Simulation summary

## ZrTi2Ru3 in P4/mmm, (110) surface, 6.6 Å film
PET-MAD-S 1.6 (machine-learned potential) results
surface energy per unit area: 2.62 J/m^2

## Bi₂Ti₃HfP₂ in P3m1, (112̄0) slab, film thickness 7.3 Å
r2SCAN results
surface energy per unit area: 1.44 J/m^2